orthorhombic Ga4 La2 Sc1 Zn3 (C222), Ag_Zn (4-fold site), 1 in 9; r²SCAN+SOC (remark: doubtful: it includes the strain energy of another functional's geometry); substitution energy E_sub 0.25 eV
fluorite-type CoSi2 (Fm-3m), Mg substituting for Si, 1 in 16; r2SCAN; near-Fermi-level density of states (DOS, window half-width ≈ 0.4 eV) 0.407 states/eV per atom
Mg2Zn3Se4Te (R3m), neutral Mg vacancy (next to 1 Se and 3 Te), 40-atom cell, from the pure elements; PBEsol+D3(BJ) (remark: doubtful: it includes the strain energy of another functional's geometry); energy of formation 3.09 eV
Rb2As2SSe3 (P1), Ge substituting for As (site 1 of 2), 1 in 8; PBEsol; net spin magnetisation per cell 1 μB; maximum spin magnetic moment on a single atom 0.173 μB
(110) tetragonal Fe2 Mn4 Ni3 Pt1 surface (P4mm), 8.1 Å film; PBEsol (remark: doubtful: the cells may be in different spin or electronic states, so their differences needn't come from the stated change); magnetic moment per atom 1.30 μ_B/atom
(100) tetragonal Pt4 Rh4 V1 surface (I4/mmm), 8.1 Å film; HSE06; near-Fermi-level density of states (DOS, window half-width ≈ 0.2 eV) 0.596 states/eV per atom
CoNiCuSi (F-43m), Mn substituting for Co, 1 in 8; HSE06; near-Fermi-level density of states (DOS, window half-width ≈ 0.4 eV) 0.286 states/eV per atom; spin polarization ratio near the Fermi energy -12.05 %
PbSn3Se4 (Pm); LDA; me* 0.20 m₀